Simulation summary

compound	space group	case	theory	remark	result
Ni$_2$Si	No. 62	Hf incorporated on the Si sublattice (Hf$_\text{Si}$), element-rich limits at μ$_i$ = μ$_i$(pure element) or where a vacancy formation energy reaches zero, other compounds neglected	optB86b-vdW on r2SCAN geometries	not checked against measurements	defect formation energy of dissolved Hf, Ni-rich chemical potentials, bulk Hf reference -0.74 eV; defect formation energy of dissolved Hf, Si-rich chemical potentials, bulk Hf reference 0.87 eV
Ni$_2$Al$_3$	No. 164	Cl at a vacancy trap on the Ni sublattice, Cl coordinated by 4 Al, vacancy formation energy included, Cl from HCl releasing H$_2$, removed Ni referenced to elemental Ni	RPBE on rescaled r2SCAN geometries	not checked against measurements	solution energy without ZPE correction 3.60 eV; ZPE-corrected solution energy (ZPE from r2SCAN) 3.59 eV
WC	No. 187	interstitial F (F$_\text{i}$), lowest-energy site, F coordinated by 3 W and 6 C, F from HF with H$_2$ as by-product	PBEsol on rescaled r2SCAN geometries	not checked against measurements	solution energy without ZPE correction 5.53 eV; ZPE-corrected solution energy (ZPE from r2SCAN) 5.54 eV
RuTi	No. 221	Cl at a vacancy trap on the Ru sublattice, Cl adjacent to 4 Ti and 1 Ru, including the cost of creating the vacancy, HCl as Cl source with H$_2$ as by-product, elemental reservoir for the removed Ru	r2SCAN+rVV10 on rescaled r2SCAN geometries	not checked against measurements	solution energy without ZPE correction 4.19 eV; ZPE-corrected solution energy (ZPE from r2SCAN) 4.19 eV